DFT results

| Crystal | Space group | Functional | Phonon contribution to the Helmholtz free energy (T = 50 K) [meV/atom] | Phonon contribution to the Helmholtz free energy (T = 100 K) [meV/atom] | Phonon contribution to the Helmholtz free energy (T = 200 K) [meV/atom] | Phonon contribution to the Helmholtz free energy (T = 298 K) [meV/atom] | Phonon contribution to the Helmholtz free energy (T = 600 K) [meV/atom] | Phonon contribution to the Helmholtz free energy (T = 1000 K) [meV/atom] |
|---|---|---|---|---|---|---|---|---|
| dicalcium stannide (Ca2Sn) | Pnma | DFT-r2SCAN | 23 | 18 | -7 | -42 | -196 | -459 |